First-principles data

- Ga2 N5 Sc3 (R3m, no. 160): DFT-HSE06 calculated band gap 3.34 eV